Simulation summary

## B2DyIr3 in P6/mmm
DFT (PBE) results
average volume per atom: 13.5 Å³ per atom